DFT-r2SCAN run on (100) monoclinic ordered AgAl₀.₅Ga₀.₅AsI surface (C2), d_slab = 9.2 Å finished: ionisation energy = 5.04 eV
optB88-vdW run on tetragonal PtSe (P4₂/mmc) finished: average DOS within approximately ±0.4 eV of the Fermi level = 0.342 states/eV per atom
PET-OMat-S (machine-learned potential) run on tetragonal LaEuV₂O₈ (I4̄m2) finished: C44 = 33.59 GPa, VRH Poisson's ratio = 0.329, longitudinal sound velocity v_l (polycrystalline) = 5.559 km/s, polycrystalline shear wave velocity = 2.804 km/s, Θ_D (elastic) = 377.8 K
DFT (LDA) run on (110) tetragonal RuCuAl₂ surface (P4/mmm), d_slab = 4.3 Å finished: average DOS within approximately ±0.2 eV of the Fermi level = 0.592 states/eV per atom
DFT (LDA) run on WMo2Si6 (C222) finished: softest optical mode frequency at q = 0 (negative if unstable) = 171.2 1/cm
DFT-PBEsol run on LaScBr4Cl2 (Pm) finished: mean clamped-ion dielectric constant = 4.251, long-wavelength index of refraction (isotropic average) = 2.062
DFT-PBEsol run on (010) M'-yttrium tantalate surface (P2/c), d_slab = 16.3 Å finished: electron affinity χ = 3.52 eV
DFT-PBEsol run on hexagonal LiRuN (P6₃mc), with +1.6% equibiaxial strain parallel to (0001) in the ordered crystal's frame finished: unit cell dimension a = 3.212 angstrom, c = 8.440 angstrom
DFT-PBEsol run on (110) tetragonal ZrCd₂ surface (I4/mmm), d_slab = 4.4 Å finished: surface energy γ = 1.28 J/m^2
DFT-PBE run on wurtzite AlN (P63mc), (11-20) surface, 7.8 Å film finished: surface energy γ = 2.22 J/m^2
rev-vdW-DF2 run on Fe2SeTe (P4mm), sheet, 1 layer (remark: doubtful) finished: average DOS within approximately ±0.2 eV of the Fermi level = 0.487 states/eV per atom, DOS spin polarization near E_F = -32.32 %
optB86b-vdW run on RhO2 (P42/mnm), Al substituting for Rh, 1 in 8 (remark: doubtful: it includes the strain energy of another functional's geometry) finished: substitutional energy = -5.20 eV
PBE+D3(BJ) run on In3AlNP3 (Amm2), Ge substituting for Al, 16.7% Ge finished: calculated energy separation between the highest filled and lowest empty states = 0.000 eV
PET-OMat-S (machine-learned potential) run on cubic SiGe₄C₃ (P4̄3m) finished: formation enthalpy = 0.54 eV/atom
PET-OMat-S (machine-learned potential) run on tetragonal YSc₂InN₄ (I4/mmm), point defect Hf_{Sc}, 1 out of 8 finished: substitutional energy = -0.14 eV
rev-vdW-DF2 run on trigonal ordered W₀.₂₅Mo₀.₇₅Se₀.₇₅Te₁.₂₅ (P3m1), neutral point defect V_{Se} (site 3 of 3), 36-atom supercell, referenced to the pure elements finished: defect formation energy = 3.17 eV
DFT-PBEsol run on β-AlGaO₃ finished: unit cell dimension a = 12.11 angstrom, unit-cell edge length b = 3.000 angstrom, c = 5.718 angstrom, theoretical density = 4.759 g/cc, mean NN distance = 1.808 angstrom, ∠(a, c) of the conventional cell = 103.5 deg
DFT-PBEsol run on HfSeTe, point defect Cl_{Te} in a sheet, 14.3% Cl doping (remark: doubtful) finished: average DOS within approximately ±0.4 eV of the Fermi level = 0.229 states/eV per atom
DFT-r2SCAN run on Fe2Co3Ni3 (Pmmm) finished: atomic volume = 10.9 Å^3/atom
DFT (LDA) run on rhombohedral GeBi₂I₂ (R3̄m) finished: softest optical mode frequency at q = 0 (negative if unstable) = -40.45 1/cm
DFT-r2SCAN run on vanadium dioxide, (100) slab, ~11 Å thick, outermost O replaced by Se (remark: doubtful: the cells may be in different spin or electronic states, so their differences needn't come from the stated change) finished: net spin moment = 0.33 μ_B/atom
DFT-PBEsol run on NaN3 (C2/m) finished: minimum nearest-neighbour distance = 1.182 angstrom
DFT-PBEsol run on (0001) rhombohedral ordered W₀.₈Mo₀.₂ surface (R3̄m), d_slab = 18.2 Å finished: calculated electronic band gap = 0.00 eV
DFT-PBEsol run on trigonal KAlGeO₄ (P31c), vanadium-on-Ge substitution, 1 out of 6 finished: unit cell dimension a = 5.260 angstrom, c = 9.039 angstrom, avg. dopant–NN distance (4 neighbors) = 1.782 angstrom, relative change in volume per atom = 0.569 %